With HSE06-D3(BJ)//r²SCAN+rVV10, we obtain for the etch step (*Ge)3GeCl + HF(g) → (*Ge)3GeF + HCl(g) (HF replacing Cl) on chlorine-terminated germanium (111) with one Ge-Cl bond per top-layer atom (1.25 nm² cell) (remark: its k-points omit Γ, so the gap may be too wide) a calculated electronic band gap of the thin slab prior to the step, with surface states included of 1.72 eV, a slab HOMO energy vs. vacuum before the reaction step of -6.53 eV, a slab conduction band minimum (CBM) including surface states, relative to vacuum, before reaction of -4.81 eV, a calculated electronic gap of the thin slab model at the TS geometry, counting surface states of 1.66 eV, a calculated thin-slab band gap including surface states after the reaction step and removal of any gaseous product of 1.72 eV and a position of the slab's highest occupied electronic level after the step and loss of any gaseous product (vacuum level set to zero) of -6.63 eV.
With ωB97X-D3(BJ), we obtain for gaseous AlH2(OiPr)⁻ (doublet, anion of: dihydrido(isopropoxo)aluminium) an E_ZPE of 2.992 eV.
Calculations on the band of the bend of OH bonded to two Hf (the 2nd highest in wavenumber of 5 such; 2 modes per cell) at the reacting site after the step O-H* + HfI4 → O-HfI3* + HI on hydroxylated m-HfO2(-111) with 2.3 terminal and 2.3 bridging OH groups per nm² (1.3 nm² cell) with DFT (PBEsol) (remark: not checked against measurements; the product may have lower forms) yield a surface-normal component of the infrared intensity per cell of 34 km/mol.
Calculations on the point defect Ba_Zr in baddeleyite (ZrO2) with DD-RSH-CAM yield a zero-phonon line (ZPL) for electron capture at q = -1 of 4.00 eV, a Franck–Condon relaxation energy on electron trapping by the -1 charge state of 1.56 eV, an average phonon energy for electron capture in charge state -1 of 68 meV, a lower limit on the Huang–Rhys factor for electron capture by a center of charge -1 of 22.9, a classical nonradiative multiphonon (NMP) barrier for electron capture in charge state -1 of 0.95 eV and an emission maximum assuming radiative electron capture by a center of charge -1 of 2.44 eV.
Calculations on a Ga atom (in C2H6Ga; bonded to 2 C, and to 2 O of the surface) of reacted GaMe3 (split into C2H6Ga (on O) and CH3 (on Mo)) on half-monolayer (2×1) phase of O in triply coordinated sites on Mo(110) (coverage 0.89 per nm²) with r²SCAN ΔSCF on r²SCAN+rVV10 geometries (remark: not checked against measurements; other products may be lower) yield a core-level Ga 2p3/2 binding-energy shift (relative to Ga bonded to 3 C in gaseous GaMe3, after adding the adsorbate-free surface's work function) of -0.62 eV, an initial-state part of the Ga 2p3/2 shift (relative to Ga bonded to 3 C in gaseous GaMe3, after adding the adsorbate-free surface's work function) of 1.28 eV and a final-state (screening) part of the Ga 2p3/2 shift (relative to Ga bonded to 3 C in gaseous GaMe3, after adding the adsorbate-free surface's work function) of -1.90 eV.
Calculations on tetragonal Zr2Si (#140) ((110) top surface, current in that plane and perpendicular to [001], single crystal with fully diffuse surfaces) with r²SCAN + a Boltzmann size-effect model (remark: not checked against measurements; its bulk resistivity comes from a calculation that missed its lab check) yield a 295 K resistivity of a 5 nm-thick film of 55.6 μΩ·cm, a 295 K resistivity of a 10 nm-thick film of 44.0 μΩ·cm and a 295 K resistivity of a 20 nm-thick film of 37.7 μΩ·cm.
Calculations on a Ga atom (with a share of the trapped electrons; neighbours O at 1.88, 1.97 and 1.99 Å; nearest metal Ga at 2.67 Å; 1.55 Å from the defect) at an O vacancy (charge 0; the missing O was bonded to 3 Ga; nearest metals Ga at 1.5 Å, Ga at 1.6 Å, Ga at 2.2 Å, Ga at 3.4 Å and Ga at 3.5 Å) in amorphous Ga2O3 with HSE06 ΔSCF on r²SCAN geometries (remark: not checked against measurements; a learned potential made the glass) yield a Ga 2p core-level binding energy shift relative to the Ga average in the defect-free film of -0.67 eV.
With optB88-vdW//r²SCAN+rVV10, we obtain for isopropoxodimethylaluminium adsorbed on a full inhibitor layer of butanethiol (bound by BuSH → C4H9S* + ½ H2; 5.7 per nm²), less one molecule per cell, on pristine Ru(0001) (1.57 nm² cell) (remark: not checked against measurements) an adsorption energy for molecular (undissociated) adsorption, negative if favourable of -0.77 eV.